Simulation summary

DFT-PBEsol predicts that CoNi3Pd2 in P2/m has a mean distance from the Pd site to its 11 nearest neighbours of 2.576 Å.